{"compound": "rhombohedral CsAcOSe", "space_group": "R3m", "method": "AM05", "volume per atom [Å^3/atom]": 30.2}
{"compound": "cubic RhCd", "space_group": "P213", "method": "HSE06", "calculated band gap [eV]": 0.00}
{"compound": "tetragonal AgCu2Cl4", "space_group": "I-4", "method": "r²SCAN", "near-Fermi-level density of states (DOS, window half-width ≈ 0.2 eV) [states/eV per atom]": 1.115}
{"compound": "monoclinic AgNCO", "space_group": "P21/m", "system": "+2% biaxial strain in the (001) plane, other dimensions held", "method": "LDA", "softest optical mode frequency at q = 0 (negative if unstable) [cm-1]": 34.51}
{"compound": "tetragonal MgIr2Al3", "space_group": "P4/mmm", "method": "MACE-MPA-0 (machine-learned potential)", "volume per atom [Å^3/atom]": 15.4}
{"compound": "tetragonal TiSi4C5", "space_group": "I-4", "method": "PBEsol", "bulk elastic modulus [GPa]": 208}
{"compound": "LiYRhP", "space_group": "F-43m", "method": "PBEsol", "harmonic mean of the directional hole effective masses [m_0]": 0.316, "Voigt–Reuss–Hill shear modulus [GPa]": 31.70, "Young's modulus E in the Hill approximation [GPa]": 87.39, "elastic constant C11 [GPa]": 162.2, "elastic constant C12 [GPa]": 98.48}
{"compound": "ScPdSi", "space_group": "P-62m", "method": "MACE-MPA-0 (machine-learned potential)", "bulk elastic modulus [GPa]": 122}
{"compound": "ZnAg3", "space_group": "Pm-3m", "method": "HSEsol", "volume per atom [Å^3/atom]": 16.2}
{"compound": "monoclinic Ni4MgSb", "space_group": "C2/m", "method": "PBEsol", "near-Fermi-level density of states (DOS, window half-width ≈ 0.2 eV) [states/eV per atom]": 0.714, "Voigt–Reuss–Hill shear modulus [GPa]": 40.74, "Young's modulus E in the Hill approximation [GPa]": 112.4, "ν_H": 0.380, "longitudinal sound velocity v_l (polycrystalline) [km/s]": 5.041, "v_t (polycrystal) [km/s]": 2.221}
{"compound": "AlSb", "space_group": "F-43m", "system": "-1% uniaxial strain along [111]", "method": "r²SCAN", "strain energy E_s [meV/atom]": 0.916, "uniaxial normal stress (compression negative) [GPa]": -0.997}
{"compound": "trigonal ZrVI6", "space_group": "P-31m", "system": "at 4 GPa", "method": "r²SCAN+D3(BJ)", "remark": "not the ground state", "volume per atom [Å^3/atom]": 31.9}
{"compound": "rhombohedral ZrTiAs2", "space_group": "R-3m", "method": "PET-OMat-S (machine-learned potential)", "elastic constant C44 [GPa]": 80.82, "ν_H": 0.318, "longitudinal sound velocity v_l (polycrystalline) [km/s]": 5.330, "v_t (polycrystal) [km/s]": 2.755, "Θ_D (elastic) [K]": 344.3}
{"compound": "W2RhNi", "space_group": "Pmm2", "method": "HSE06", "calculated band gap [eV]": 0.00}
{"compound": "rhombohedral Sc2InAlN4", "space_group": "R-3m", "method": "PBEsol", "remark": "without LO-TO splitting", "highest phonon wavenumber at q = 0 (without LO–TO splitting) [cm-1]": 672}
{"compound": "monoclinic TiNb3B4", "space_group": "Cm", "method": "PBEsol", "volume per atom [Å^3/atom]": 11.0}
{"compound": "orthorhombic AlNbO4", "space_group": "Pnc2", "method": "LDA", "volume per atom [Å^3/atom]": 9.8}
{"compound": "orthorhombic Ba2SrF6", "space_group": "Immm", "method": "WC", "volume per atom [Å^3/atom]": 18.3}
{"compound": "Ag2Pb2BrCl5", "space_group": "Cm", "method": "PBEsol", "static dielectric constant": 13.9}
{"compound": "orthorhombic SiGe", "space_group": "Imm2", "system": "-0.8% biaxial strain in the (001) plane", "method": "Tersoff (force field)", "strain energy E_s [meV/atom]": 1.598, "⟨σ_∥⟩ (tension positive) [GPa]": -1.422}
{"compound": "Cd5ZnS6", "space_group": "P3m1", "method": "r²SCAN", "unit-cell parameter a [Å]": 4.091, "lattice parameter c [Å]": 20.19, "ρ [g cm⁻³]": 4.652, "mean nearest-neighbour (NN) spacing [Å]": 2.489}
{"compound": "tetragonal Sc5Ga3N8", "space_group": "P4mm", "method": "HSE06", "volume per atom [Å^3/atom]": 10.7}
{"compound": "monoclinic Ga2B2AsPSb2", "space_group": "C2", "method": "revTPSS", "remark": "doubtful: it includes the strain energy of another functional's geometry", "mixing energy relative to GaBPSb and GaBAsSb in the I212121 structure [meV/atom]": -3.574}
{"compound": "rhombohedral NiVF6", "space_group": "R-3", "system": "on the lattice of NiWF6", "method": "SevenNet-l3i5 (machine-learned potential)", "remark": "without LO-TO splitting", "highest phonon wavenumber at q = 0 (without LO–TO splitting) [cm-1]": 619}